Calculated properties

Calculations on an H atom (neighbours In at 1.76 Å (which has 5 O); nearest O at 2.57 and 2.78 Å) at an O vacancy holding two H (charge 0; as two H on metals; the missing O was bonded to 2 Ga and 1 Zn; nearest metals Ga at 1.7 Å, Ga at 1.9 Å, Zn at 3.4 Å, In at 3.9 Å and Ga at 4.1 Å) in amorphous InGaZnO4 of low density (5.24 g/cm³) with HSE06 on r2SCAN geometries (remark: such values missed their lab check, which had only other elements; a learned potential made the glass) yield a nuclear quadrupole coupling constant C_Q of ²H of 0.058 MHz and an EFG asymmetry parameter η of 0.07.